Crystal & Symmetry & expt. & Method & Remark & Highest-frequency Γ mode without LO–TO splitting [cm-1] \\
\hline
Ti$_{2}$ON & P4/mmm, No. 123 & - & r2SCAN meta-GGA & has imaginary modes; without LO-TO splitting & 528 \\
BaAg2HfSe4 & I222 & - & r²SCAN+rVV10 & without LO-TO splitting & 235 \\
SrYGa$_{3}$O$_{7}$ & Cmm2, No. 35 & - & r2SCAN meta-GGA & has imaginary modes; without LO-TO splitting & 816 \\
lacunar spinel GaMo$_{4}$S$_{8}$ & F$\bar{4}$3m, No. 216 & - & r2SCAN meta-GGA & has imaginary modes; without LO-TO splitting & 471 \\
rhombohedral elemental bismuth & - & highest zone-centre phonon = 100 cm⁻¹ (rhombohedral, inelastic neutron scattering) & r²SCAN+rVV10 & without LO-TO splitting & 110 \\
TlPt$_{2}$Se$_{3}$ & P$\bar{3}$m1, No. 164 & - & r2SCAN meta-GGA & without LO-TO splitting & 222 \\
Ca$_{3}$GaN$_{3}$ & P6$_{3}$/m, No. 176 & - & r2SCAN meta-GGA & without LO-TO splitting & 632 \\
beta′-NbRu & - & - & r2SCAN meta-GGA & has imaginary modes; without LO-TO splitting & 147 \\
chromium(II) hydride & I4/mmm, No. 139 & - & r2SCAN meta-GGA & without LO-TO splitting & 1161 \\
lanthanum lutetium oxide & Pnma, No. 62 & - & r2SCAN meta-GGA & without LO-TO splitting & 633 \\
AuAsO$_{3}$ & C2/m, No. 12 & - & r2SCAN meta-GGA & without LO-TO splitting & 749 \\
Sr$_{2}$Pd$_{2}$In & C2/c, No. 15 & - & r2SCAN meta-GGA & without LO-TO splitting & 163 \\